{"formula": "amorphous InGaZnO4 (cooled at 3 K/ps)", "case": "Ga atom (bonded to 5 O; 3.00 Å from the defect) at an O vacancy holding two H (charge 0; as two H on metals; the missing O was bonded to 3 In and 1 Zn; nearest metals Zn at 1.9 Å, In at 2.2 Å, In at 2.2 Å, In at 2.3 Å and Ga at 3.1 Å)", "xc": "LAK on r2SCAN geometries", "remark": "such values missed their lab check; a learned potential made the glass", "nuclear quadrupole coupling constant C_Q of ⁷¹Ga [MHz]": -17.6}
{"formula": "non-crystalline In-Ga oxide of metal composition In:Ga = 1:5", "case": "Ga atom (neighbours O at 1.88, 1.88, 1.93 and 1.97 Å; H at 1.69 Å; nearest metal Ga at 2.79 Å; 1.69 Å from the defect) at interstitial H (charge -1; as H on metal; nearest metals Ga at 1.7 Å, Ga at 1.8 Å, Ga at 2.3 Å, Ga at 2.8 Å and In at 3.3 Å)", "xc": "r2SCAN", "remark": "such values missed their lab check; a learned potential made the glass; usually not the lowest form at this charge", "nuclear quadrupole coupling constant C_Q of ⁷¹Ga [MHz]": 16.5, "electric field gradient asymmetry parameter": 0.30}